Computed values

r2SCAN+D3(BJ)-ATM predicts that a nanosheet of hafnium triselenide has an electron affinity χ of 4.78 eV.

DFT (r2SCAN) gives a (100)-oriented slab of ordered Cd0.6Zn0.4S (around 8 Å thick, {110} surface in the parent cubic setting, substitutional Te on the outermost S sites) an electron affinity χ of 3.53 eV.

hybrid DFT (HSE06) gives a Ca2MgPAs(100) slab in Cmc2_1 (d_slab = 8.4 Å) an electron affinity χ of 2.85 eV.

DFT (r2SCAN) gives an anti-B-sesquioxide-type magnesium nitride(100) slab in C2/m (d_slab = 15.3 Å) an electron affinity χ of 3.18 eV.

HSE06+D3 predicts that a nanosheet of ordered Sn0.5Ge0.5Se2 in C2/c (layer count 1) has an electron affinity χ of 5.31 eV.

hybrid DFT (HSE06) gives a sheet of PbCdSn2S4 in Pm (2 layers) (remark: doubtful) an electron affinity χ of 2.77 eV.

DFT (LDA) predicts that a nanosheet of PdGeS3 in Cmc2_1 (layer count 1) has an electron affinity χ of 4.95 eV.

HSE12 predicts that a BaGaAlTe4(100) slab in P4/nbm (d_slab = 4.2 Å) has an electron affinity χ of 3.01 eV.